Computed values

- LaIrGe in P6<sub>3</sub>/mmc, No. 194, neutral Ir antisite on the Ge site, 24-atom cell, from the pure elements: DFT (r2SCAN) formation energy 0.88 eV
- ordered Ga<sub>0.875</sub>Al<sub>0.125</sub>As in Cm, No. 8, neutral vacancy on the As sublattice (site 8 of 8), 48-atom cell, from the pure elements: WC (remark: doubtful: it includes the strain energy of another functional's geometry) formation energy 3.00 eV
- TiNbC in R-3m, No. 166, neutral vacancy on the Ti sublattice, 24-atom cell, from the pure elements: DFT (r2SCAN) formation energy 4.32 eV
- Li<sub>2</sub>CrO<sub>2</sub>F in P-3m1, No. 164, neutral interstitial O, 24-atom cell, from the pure elements: r²SCAN+rVV10 (remark: not the ground state) formation energy 2.59 eV
- YRhAu<sub>2</sub> in P4/mmm, No. 123, neutral Ar in an interstitial position, 32-atom cell, from the pure elements: PET-MAD-S 1.6 (machine-learned potential) (remark: doubtful) formation energy 5.08 eV
- In<sub>3</sub>Ga<sub>3</sub>SeTe<sub>5</sub> in Cm, No. 8, neutral vacancy on the Ga sublattice (site 3 of 3), 36-atom cell, from the pure elements: r²SCAN+D3(BJ)-ATM formation energy 2.18 eV
- GaAsS3Se in P1, neutral As vacancy, 36-atom cell, from the pure elements: MACE-MPA-0 (machine-learned potential) formation energy 1.12 eV
- TiRu<sub>6</sub>Si<sub>5</sub> in C2/m, No. 12, neutral vacancy on the Si sublattice (site 3 of 3), 36-atom cell, from the pure elements: DFT (r2SCAN) (remark: doubtful) formation energy 0.78 eV